Calculated properties

| compound | symmetry | case | theory | remark | result |
|---|---|---|---|---|---|
| LaYSc₂O₆ | No. 8 | +1.5% [100] uniaxial strain | DFT (PBEsol) | - | cell volume per atom 13 Å³ per atom |
| M'-YTaO₄ | No. 13 | -1.5% (001) biaxial strain | DFT (PBEsol) | - | electron band mass 1.74 m0 |
| ordered CoGe₀.₅Si₀.₅ | No. 4 | +1% strain along the [010] axis, no transverse cell relaxation | DFT (PBE) | - | E_strain 1.000 meV atom⁻¹; σ (uniaxial, tension positive) 2.805 GPa |
| PbSiSb₂ | No. 160 | - | PBE+D3 | doubtful: it includes the strain energy of another functional's geometry | formation energy 0.3 eV per atom |
| Ta₂Cr₃NbC₆ | No. 47 | - | DFT (PBEsol) | - | cell volume per atom 10 Å³ per atom |
| VMoCo₂Si₂ | No. 115 | - | DFT (PBEsol) | doubtful | DOS near EF (about ±0.2 eV) 0.967 states/eV per atom |
| Bi₂O₂S | No. 139 | - | HSE06 hybrid DFT | - | computed direct band gap 2.325 eV |
| GaInO3 | R3c | +1.5% biaxial strain in the (0001) plane | DFT (PBE) | - | hole eff. mass (directional harmonic avg.) 1.672 m0; E_strain 5.432 meV atom⁻¹; half-trace of the in-plane stress tensor (compression negative) 5.200 GPa |
| ordered W₀.₅Mo₀.₅ | No. 67 | (001)-plane biaxial strain: +1.6%, cell clamped out of plane | EAM (force field) | - | min. optical phonon freq. at Γ (imag. as negative) 100.7 1/cm |
| CrTaS2Se2 | P3m1 | - | DFT-LDA | - | DOS near EF (about ±0.2 eV) 0.516 states/eV per atom |
| ordered In₁.₅Ga₀.₅O₃ | No. 146 | -1.6% (0001) biaxial strain | MACE-MPA-0 (machine-learned potential) | - | E_strain 6.352 meV atom⁻¹; half-trace of the in-plane stress tensor (compression negative) -5.220 GPa |
| LaOBiS2 | P4/nmm | - | PBE+D3(BJ) | doubtful | mean clamped-ion dielectric constant 12.83; n_avg (long-wavelength limit, mean over directions) 3.582 |